Computed values

Within r2SCAN, a (10-14)-oriented rhombohedral MoTa14HfAg16O48 surface in R3, #146 is found to have a surface energy γ of 1.2 J m⁻².

Within r2SCAN, a (123)-oriented monoclinic Al5Ir5Os5Ti2ZrHf2 surface in C2, #5 (remark: may be polar) is found to have a surface energy γ of 2.7 J m⁻².

a (101)-oriented tetragonal ReLa2O5 surface in I4/m, #87 was studied in r²SCAN+rVV10, where its surface energy γ equals 1.2 J m⁻².

Within r2SCAN, the (20-1) surface of Ti2TaO2N in C2/m is found to have a surface energy γ of 1.6 J m⁻².

The (10-10) surface of NiAs-type VP in P63/mmc was studied in r2SCAN, where its surface energy γ equals 1.6 J m⁻².

Within r²SCAN+rVV10, a (031)-oriented orthorhombic Sn3PtO8 surface in Pmn21, #31 (remark: may be polar) is found to have a surface energy γ of 1.8 J m⁻².

Within r2SCAN, a (210)-oriented orthorhombic Ga2SiSe surface in Pna21, #33 (remark: may be polar) is found to have a surface energy γ of 0.7 J m⁻².

Within r2SCAN, the (111) surface of CoGaAl in Pnma (no spin) is found to have a surface energy γ of 1.7 J m⁻².

Within r2SCAN, a (210)-oriented cubic AlCoSr2O6 surface in Fm-3m, #225 is found to have a surface energy γ of 1.0 J m⁻².

Within r2SCAN, a (010)-oriented monoclinic Sn2CoPr surface in P21/m, #11 is found to have a surface energy γ of 0.9 J m⁻².

a (01-12)-oriented trigonal Al3MgAs3Te surface in P3m1, #156 was studied in r²SCAN+rVV10, where its surface energy γ equals 0.8 J m⁻².

Within r2SCAN, a (110)-oriented orthorhombic BiNi2La6 surface in Immm, #71 (spin polarization neglected) is found to have a surface energy γ of 0.6 J m⁻².

The (101) facet of tetragonal thallium metaphosphate (TlPO3) in P-421c, #114 was studied in r2SCAN, where its surface energy γ equals 0.2 J m⁻².

a (100)-oriented monoclinic NbErSr2O6 surface in C2/m, #12 was studied in r2SCAN, where its surface energy γ equals 1.2 J m⁻².

Within r2SCAN, the (101) surface of MnSi2 in I4/mmm is found to have a surface energy γ of 1.8 J m⁻².

a (001)-oriented tetragonal W3Si4As2 surface in I4/mmm, #139 was studied in r²SCAN+rVV10, where its surface energy γ equals 0.4 J m⁻².

a (100)-oriented cubic NiMgLa4 surface in F-43m, #216 (spin polarization neglected) was studied in PBEsol, where its surface energy γ equals 0.9 J m⁻².

Within r2SCAN, a (001)-oriented tetragonal Zr3Sb surface in I-4, #82 is found to have a surface energy γ of 1.5 J m⁻².

a (010)-oriented orthorhombic B2AsP surface in Pmc21, #26 was studied in r²SCAN+rVV10, where its surface energy γ equals 1.5 J m⁻².

Within r2SCAN, a (10-11)-oriented trigonal GaMg15Ca7LiO24 surface in P3m1, #156 is found to have a surface energy γ of 1.3 J m⁻².

Within r2SCAN, the (101) surface of TiNiAl in Imma is found to have a surface energy γ of 2.0 J m⁻².

Within r2SCAN, a (311)-oriented cubic Ir2FeMg surface in Fm-3m, #225 is found to have a surface energy γ of 2.5 J m⁻².

The (001) surface of Hf10C6As5 in P2/m was studied in r2SCAN, where its surface energy γ equals 1.3 J m⁻².

Within r2SCAN, a (001)-oriented triclinic Pt5HgBa12O18 surface in P-1, #2 is found to have a surface energy γ of 0.5 J m⁻².